Calculated properties

CrSeI (Pmmn), free-standing 2D crystal, 3 layers
functional: DFT (LDA)
largest spin moment on one atom: 2.921 μB

Fe2RhAu5Al4 (I4/mmm)
functional: MACE-MPA-0 (machine-learned potential)
formation energy: -0.3 eV/atom

Ta2AgF12 (P-1), free-standing 2D crystal, 1 layer
functional: rVV10
formation energy: -2.9 eV/atom

MgZrPtPd (F-43m), neutral antisite platinum on the zirconium sublattice (PtZr), 32-atom cell
functional: DFT (r2SCAN)
mean outward shift of the defect site's first shell of neighbours: 0.029 Å
largest shift of a host atom: 0.115 Å

isokite (CaMgPO4F)
functional: DFT (r2SCAN)
lattice constant a: 6.518 Å
lattice constant b: 8.734 Å
lattice constant c: 6.917 Å

SbAgSe2 (R-3m)
functional: DFT (LDA)
density of states within about 0.4 eV of the Fermi level: 0.189 states/eV per atom

pyrite-type GeN2 (Pa-3), arsenic-for-nitrogen substitution (AsN), 1 in 16
functional: r²SCANh
theoretical widest gap near the Fermi level: 2.338 eV
theoretical gap between filled and empty levels: 2.338 eV

GeSeTe (P3m1), free-standing 2D crystal, 4 layers
functional: HSE06+D3(BJ)
density of states within about 0.2 eV of the Fermi level: 0.412 states/eV per atom

SrMg2P2(11-20) slab (P-3m1), 6.4 Å film
functional: DFT-PBEsol
electron affinity: 3.3 eV

LaOH(1 1 0) slab (F-43m), 9.9 Å film
functional: DFT (LDA)
ionization energy: 4.6 eV

Pd2AuSn4 (R-3m)
functional: DFT (r2SCAN)
lattice constant a: 4.369 Å
lattice constant c: 27.89 Å

BaPtZn3 (Cmc21)
functional: DFT-PBEsol
density of states within about 0.2 eV of the Fermi level: 0.559 states/eV per atom
shear modulus (Hill average): 14.40 GPa
Young's modulus (Hill average): 39.86 GPa
Poisson's ratio (Hill average): 0.384
longitudinal speed of sound in a polycrystal: 3.021 km/s
transverse speed of sound in a polycrystal: 1.312 km/s

Hf2VS6 (R-3)
functional: rVV10
net magnetic moment: 0.1 μB/atom

V4Rh5(1 1 0) slab (I4/mmm), 11.3 Å film
functional: DFT-PBEsol
work function: 4.7 eV

Cd4HgSTe4 (R3m), (11-20) surface, 4.5 Å film
functional: DFT-PBEsol
electron affinity: 3.5 eV

Ba5Mg4Ga(1 1 0) slab (P4/mmm), 8.8 Å film
functional: DFT (r2SCAN)
density of states within about 0.2 eV of the Fermi level: 1.024 states/eV per atom